[r2SCAN ΔSCF on r2SCAN+rVV10 geometries] Mo(110), with half a layer of O in threefold hollows (2×1), surface Mo atom (bonded to 2 O and 10 Mo, and to F of the adsorbate; 1.1 Å below the adsorbate-free surface's top heavy atom; one of 3 alike) beside reacted SF6 (split into F3S (on O) and 3 × F (on Mo)), coverage 0.89 per nm² (remark: its lab check passed, but had no case like this; other products may be lower): Fermi-referenced Mo 3d5/2 XPS binding energy calibrated to a single measured peak = 228.46 eV, Mo 3d5/2 core-level shift with respect to the substrate line = 0.57 eV, initial-state part of BE(Mo 3d5/2) − BE(substrate Mo 3d5/2) = 0.66 eV, final-state contribution to the Mo 3d5/2 core-level shift relative to the substrate peak = -0.09 eV